According to r2SCAN meta-GGA, the Cl–vacancy complex in cubic Cu [Fm-3m] (Cl neighboring 12 Cu, incl. vacancy formation, μ_Cl from Cl2(g)) (remark: not checked against measurements) has a solution energy E_sol excluding zero-point energy of 1.65 eV and an E_sol (with ZPE) of 1.65 eV.